RPA@r2SCAN predicts that KHSe (R3m) (remark: doubtful: it includes the strain energy of another functional's geometry) has an E_form of -0.8 eV per atom. In the lab, KHSe (R-3m) shows a formation enthalpy of -35.9 kcal/mol (298 K).
PET-OMat-S (machine-learned potential) gives Al5PAs3Sb (R3m) an E_form of -0.4 eV per atom.
HSE06 gives Zr2PdSi2 (Immm) (remark: doubtful: it includes the strain energy of another functional's geometry) an E_form of -1.1 eV per atom.
r2SCAN gives LaGa3Al2 (P-3m1) an E_form of -0.4 eV per atom.
PBEsol predicts that VCr7 (Pm-3) has an E_form of 0.1 eV per atom.
SevenNet-0 (machine-learned potential) gives Al2GaPO7 (Cm) an E_form of -2.6 eV per atom.
N12 predicts that HfNbWC2 (R3m) has an E_form of -0.6 eV per atom.
r2SCAN gives LuMn2Sb2 (P-3m1) an E_form of -0.5 eV per atom.
r2SCAN gives Pt2AgB (Cmmm) an E_form of -0.1 eV per atom.
RPA@r2SCAN gives NiIn2 (Fm-3m) an E_form of -0.2 eV per atom.
r2SCAN predicts that NaLi3HfS4 (P-43m) has an E_form of -1.5 eV per atom.
PBEsol predicts that Ta2NbW5 (P-4m2) has an E_form of -0.1 eV per atom.